CH2(ads) on F-precovered Ir(111) with an F areal density of 13.6 × 10^14 cm⁻², lateral cell area: 1.03 nm²; rev-vdW-DF2; shortest adsorbate-to-substrate C–Ir bond distance: 1.89 Å; C–H bond length in the adsorbate: 1.10 Å